Simulation summary

| compound | space group | measured | method | remark | result |
|---|---|---|---|---|---|
| VAgCaO₄ | Imma | - | r2SCAN+U | - | calculated E_g (direct) 2.31 eV |
| KTcO₅P | Pnma | - | r2SCAN | - | calculated density 3.90 g/cm^3; energy relative to competing phases 54 meV per atom; crystal binding energy relative to isolated atoms 5.19 eV atom⁻¹ |
| TiAlRbO₄ | P6₃ | - | r2SCAN | - | volume 17.1 A^3/atom |
| ScMgKF₆ | P4mm | - | r2SCAN | - | ΔE_f -3.84 eV atom⁻¹ |
| Pd₃MnO₈ | R3̄m | - | r2SCAN | - | net magnetic moment μ 0.00 μB/atom |
| NaIn | Fd-3m | - | the RPA on formation and cohesion (on PBEsol's orbitals) | from fcc In | energy of formation from the elements within the RPA -0.16 eV atom⁻¹ |
| Tl₄CsBr₅ | P4/m | - | PBE | - | volume 35.4 A^3/atom |
| LiZnSb | F-43m | - | PBE | - | volume 21.8 A^3/atom |
| Ho₂B₃F₁₅ | C2 | - | HSE06 | - | calculated density 4.01 g/cm^3; energy relative to competing phases 48 meV per atom |
| copper(I) chloride | I4₁/a | - | r2SCAN | - | net magnetic moment μ 0.00 μB/atom |
| ZnThSbN | P4/nmm | - | HSE06 | - | calculated E_g 0.46 eV |
| CdNaP | P6₃/mmc | - | r2SCAN | - | G 21 GPa; modulus of elasticity in tension 52 GPa |
| MnTc₂Ti | Fm3̄m | - | r2SCAN | - | net magnetic moment μ 0.00 μB/atom |
| Hf4CoP | P6222 | - | r2SCAN | - | ΔE_f -0.64 eV atom⁻¹ |
| NiCuKO₃ | P4₁22 | - | r2SCAN | - | net magnetic moment μ 0.00 μB/atom |
| FeCl₂·2H₂O | Immm | FeCl2(H2O)2 (C2/m): formation enthalpy = -953.1 kJ/mol (298 K) | HSE06+D3 | - | ΔE_f -1.20 eV atom⁻¹ |
| MgBiCsF₆ | F4̄3m | - | HSE06 | - | ΔE_f -2.90 eV atom⁻¹ |
| CaNa₂As | F4̄3m | - | r2SCAN+rVV10 | - | net magnetic moment μ 0.00 μB/atom |
| Fe₂LiF₇ | C2/c | - | PBE+U | - | maximum on-site magnetic moment 3.99 μ_B; net magnetization 0.00 T; energy by which FM order is favored over the best competing order -148 meV per magnetic atom |
| Na₂RbCsO₂ | P4mm | - | HSE06 | - | calculated E_g 3.59 eV |
| Sr₆N₃ICl₂ | P3̄m1 | - | r2SCAN | - | high-frequency dielectric constant ε_∞ (r2SCAN) 4.54 |
| Ba2Zr5O9 | P4/mmm | - | r2SCAN | - | volume 14.8 A^3/atom |
| Fe₃Li₈N₆ | C2/c | - | r2SCAN | - | calculated E_g 0.00 eV |
| gadolinium oxyhydride | F4̄3m | - | PBE | - | ΔE_f -2.22 eV atom⁻¹ |
| Rb2BaNi2O5 | Cmcm | - | r2SCAN+U | - | ΔE_f -1.51 eV atom⁻¹ |
| delafossite AgLuO₂ | - | - | HSE06 | - | calculated E_g 3.50 eV |
| rutile hafnium oxide | - | HfO2 (monoclinic, P21/c): band gap = 5.7 eV | PBE | - | calculated E_g 3.90 eV |
| BeOsLu | P6₃/mmc | - | r2SCAN | - | net magnetic moment μ 0.00 μB/atom |
| Mn₂Ba₅Te₂F₁₀ | R3̄m | - | r2SCAN | - | r2SCAN saturation magnetization μ_0M_s 0.00 T |
| Co₃Ta₂Ti | R3̄m | - | PBE | - | net magnetic moment μ 0.00 μB/atom |
| cobalt monogermanide | P6/mmm | - | r2SCAN | - | net magnetic moment μ 0.00 μB/atom |
| Li₄BN₅ | P4/mmm | - | PET-MAD, harmonic (on a structure that the potential relaxed and DFT didn't) | - | lowest Γ-point optical phonon frequency from a machine-learned potential (negative if imaginary) 73 cm⁻¹; ML-potential frequency of the top Gamma-point phonon excluding the LO shift 2237 cm⁻¹; phonon ω_min over cell-doubling q (ML potential, < 0 if imaginary) 39 cm⁻¹; wavenumber of the largest imaginary mode from a machine-learned force field (written as negative, 0 if absent) 0 cm⁻¹; maximum phonon frequency (machine-learning potential) 2321 cm⁻¹; average phonon frequency from a machine-learning interatomic potential 529 cm⁻¹ |